First-principles data

Compound & Space group & Theory & Hole mass (at 5° from a) [m_e] & Hole mass (at 18° from [01−1]) [m_e] & Hole mass (at 10° from [011]) [m_e] \\
\hline
C₉H₆N₂O₂S & P1̄, #2 & r2SCAN+rVV10 & 2.2 & 13 & 33 \\